Compound	Symmetry	experimental value	Theory	Result
PdPtAg2Cd4	P4mm, No. 99	-	r²SCAN+rVV10	bulk modulus 116 GPa
BeCO3	I-4, No. 82	BeCO3 (phase not stated): formation enthalpy = -1025.1 kJ/mol, or -2.1248 eV/atom (298.15 K)	r2SCAN meta-GGA	enthalpy of formation -2.02 eV atom⁻¹
Mn4Sb2Te	I-4m2, No. 119	-	r²SCAN+rVV10	enthalpy of formation -0.21 eV atom⁻¹
stannite CuZn2GaSe4	-	-	r²SCANh	enthalpy of formation -0.77 eV atom⁻¹